Simulation summary

PBEsol + Boltzmann transport with a constant mean free path predicts that TaNiTe2 in Pmna (r2SCAN structure, axes c < b < a) (remark: not checked against measurements; without dispersion, so weakly bound layers or chains may lie too far apart) has a Δρ⊥/ρ0 (orbital, averaged over three axes, Bλ = 100 T·nm) of 2.9 %, a Δρ⊥/ρ0 (orbital, averaged over three axes, Bλ = 1000 T·nm) of 63 %, a longitudinal Lorentz-force magnetoresistance Δρ/ρ0 (three-axis mean, B × mean free path = 100 T nm) of 0.83 % and a longitudinal Lorentz-force magnetoresistance Δρ/ρ0 (three-axis mean, B × mean free path = 1000 T nm) of 13 %.
HSE06 + Boltzmann transport with a constant mean free path predicts that SnMo6S8 in R-3 (r2SCAN structure) (remark: not checked against measurements) has a Δρ⊥/ρ0 (orbital, averaged over three axes, Bλ = 100 T·nm) of 1.9 %, a Δρ⊥/ρ0 (orbital, averaged over three axes, Bλ = 1000 T·nm) of 57 %, a longitudinal Lorentz-force magnetoresistance Δρ/ρ0 (three-axis mean, B × mean free path = 100 T nm) of 0.99 % and a longitudinal Lorentz-force magnetoresistance Δρ/ρ0 (three-axis mean, B × mean free path = 1000 T nm) of 20 %.
HSE06 + Boltzmann transport with a constant mean free path gives Pd5AgP in P4/mmm (r2SCAN structure) (remark: not checked against measurements) a Δρ⊥/ρ0 (orbital, averaged over three axes, Bλ = 100 T·nm) of 1.3 %, a Δρ⊥/ρ0 (orbital, averaged over three axes, Bλ = 1000 T·nm) of 52 %, a longitudinal Lorentz-force magnetoresistance Δρ/ρ0 (three-axis mean, B × mean free path = 100 T nm) of 0.29 % and a longitudinal Lorentz-force magnetoresistance Δρ/ρ0 (three-axis mean, B × mean free path = 1000 T nm) of 6.8 %.
LAK + Boltzmann transport with a constant mean free path predicts that La4B4Cl5 in C2/m (r2SCAN structure, axes b < c < a) (remark: not checked against measurements) has a Δρ⊥/ρ0 (orbital, averaged over three axes, Bλ = 100 T·nm) of 1.6 %, a Δρ⊥/ρ0 (orbital, averaged over three axes, Bλ = 1000 T·nm) of 59 %, a longitudinal Lorentz-force magnetoresistance Δρ/ρ0 (three-axis mean, B × mean free path = 100 T nm) of 1.2 % and a longitudinal Lorentz-force magnetoresistance Δρ/ρ0 (three-axis mean, B × mean free path = 1000 T nm) of 23 %.